{"formula": "ordered Zr₀.₅Ti₀.₅O₂", "sg": "Pc", "case": "(010) facet, 5.0 Å film", "xc": "LDA", "remark": "doubtful: it includes the strain energy of another functional's geometry", "surface energy [J/m^2]": 1.15}
{"formula": "Ti₂Pt₂GeSi", "sg": "R3m", "case": "V_Si⁰ center, 24-atom cell", "xc": "PBEsol", "mean radial displacement of the defect's first coordination shell (positive outward) [angstrom]": 0.067, "largest host-atom relaxation distance [angstrom]": 0.075}
{"formula": "beta-GaAlO₃", "case": "(100) facet, 11.8 Å film", "xc": "HSE06@PBE", "electron affinity [eV]": 3.44}
{"formula": "Ti2Nb3N5", "sg": "P-6m2", "xc": "PBEsol", "electronic DOS in a window of about ±0.4 eV centered on the Fermi energy [states/eV per atom]": 0.435}
{"formula": "wurtzite AlN", "sg": "P63mc", "case": "(10-10) surface, 10.7 Å film", "xc": "r²SCAN+D3(BJ)", "VBM depth below vacuum [eV]": 5.80, "experimental value": "AlN (P63mc): ionisation energy 9.5 eV (air-exposed epitaxial film, unchanged after sputter and anneal, synchrotron ARUPS)"}
{"formula": "ordered In₀.₇₅Ga₀.₂₅N", "sg": "P3m1", "case": "O_N center (site 4 of 4), 1 in 16", "xc": "PBEsol", "calculated electronic gap between occupied and empty levels [eV]": 0.000}
{"formula": "Mn₂CoPd", "sg": "P4/mmm", "case": "(110) facet, 4.1 Å film", "xc": "PBEsol", "remark": "doubtful", "DOS spin polarization near EF [%]": -5.40}
{"formula": "TiPtSi", "sg": "I-4m2", "case": "under -0.8% of biaxial strain in the (001) plane (on the ordered crystal's own axes)", "xc": "PW91+SOC", "calculated max. energy gap near EF [eV]": 0.701, "calculated electronic gap between occupied and empty levels [eV]": 0.701}
{"formula": "Ga₄AlAsP₃Sb", "sg": "Cm", "xc": "PBE+D3(BJ)", "remark": "doubtful: it includes the strain energy of another functional's geometry", "E_f [eV per atom]": -0.34}
{"formula": "OsCoSb4", "sg": "P2/m", "xc": "PET-OMat-S (machine-learned potential)", "wavenumber of the lowest-lying optical phonon at the Brillouin zone centre (negative if imaginary) [cm-1]": 89.82}
{"formula": "GaAl₂AsSb₂", "sg": "Cm", "case": "Sb_As⁰ center, 30-atom cell, from the pure elements", "xc": "PBEsol", "formation enthalpy [eV]": 0.49}
{"formula": "monoclinic AlNbO4", "sg": "C2/m", "xc": "PBE", "minimum nearest-neighbour distance [angstrom]": 1.801}